Calculated properties

We ran r²SCAN on ZrTa<sub>3</sub>H<sub>4</sub> (P2/m) and found that its density is 12.35 g/cm3, its decomposition energy ΔE<sub>d</sub> (compound minus competing phases) is 102 meV per atom, its cohesive energy E<sub>c</sub> is 5.13 eV atom⁻¹ and its N(E<sub>F</sub>) is 0.25 per eV per atom.

We ran r²SCAN on Ti2Nb2CN3 (R-3m) and found that its density is 6.77 g/cm3, its decomposition energy ΔE<sub>d</sub> (compound minus competing phases) is 56 meV per atom, its cohesive energy E<sub>c</sub> is 6.94 eV atom⁻¹ and its N(E<sub>F</sub>) is 0.39 per eV per atom.